Formula & Space group & Method & Result \\
\hline
KCuPuTeS$_{2}$ & No. 11 & r²SCAN+rVV10 & density of states at the Fermi level with spin-orbit coupling 0.48 per eV per atom \\
NbFe$_{4}$Sn & No. 216 & DFT (r2SCAN) & density of states at the Fermi level with spin-orbit coupling 0.23 per eV per atom \\
CsAmSe$_{2}$ & No. 166 & r²SCAN+rVV10 & density of states at the Fermi level with spin-orbit coupling 0.69 per eV per atom \\
TiWN$_{2}$ & No. 123 & DFT (r2SCAN) & density of states at the Fermi level with spin-orbit coupling 0.49 per eV per atom; cohesive energy with SOC 6.34 eV atom⁻¹ \\